Computed values

Formula	Space group	Case	Method	Result	experiment
cubic Fe2Mo3O12	Ia-3d, cubic	-	r²SCAN+U	modulus of rigidity 29 GPa; modulus of elasticity in tension 74 GPa	-
tetragonal CuHgBeAlTe4	I-4, tetragonal	-	r²SCAN+rVV10	formation energy -0.33 eV atom⁻¹	-
tetragonal U5Ge3	I4/mcm, tetragonal	-	PBEsol	formation energy -0.07 eV atom⁻¹	U5Ge3 (P63/mcm): formation enthalpy = -56.2 kcal/mol (298 K)
orthorhombic CdBeSe2	Pna21, orthorhombic	-	r2SCAN	electronic dielectric permittivity ε_el (r2SCAN meta-GGA) 6.07	-
BiInO3	I4/m	-	r2SCAN	density ρ 7.14 g/cc; decomposition energy (negative if stable) 161 meV per atom; cohesion energy 4.05 eV atom⁻¹	-
monoclinic Ni5Pd7 (30-2) surface	C2/m, monoclinic	-	r2SCAN	surface energy per unit area 1.62 J/m²	-
tetragonal Be2GeSiP4 (100) surface	I-4, tetragonal	slab: large	the study of adsorption in HSE06 (starting from r²SCAN's structures)	HSE06 adsorption energy of CO -0.99 eV	-
RbLiSi10O21	P2/c	-	r²SCAN+rVV10	formation energy -2.95 eV atom⁻¹	-
Sc4Ti3WN8	Pmmn	-	r2SCAN	cell volume per atom 10.3 A^3/atom	-
W2SiO6	P21/c	-	r²SCAN+U	modulus of rigidity 50 GPa; modulus of elasticity in tension 137 GPa	-
orthorhombic CsBa4LaSi6	Pmmn, orthorhombic	-	r²SCAN+rVV10	net spin moment 0.00 μB per atom	-
tetragonal Cs2AuIn6	I4/mmm, tetragonal	-	r²SCAN+rVV10	formation energy -0.24 eV atom⁻¹	-